When the (100) surface plane of Cs2OsO2Cl4 in No. 139 (d_slab = 3.6 Å) is calculated with HSE06, the surface energy is 0.13 J/m².